Computed values

Q: What does PBEsol give for Co7PtPd6 in P4/mmm (at 4 GPa)?
A: The volume change is -1.780 %.

Task: estimate the PET-OMAD-S (machine-learned potential) result for CdGeAs4P2 in P-6m2 (at 6 GPa).
Answer: volume 17.6 Å³ per atom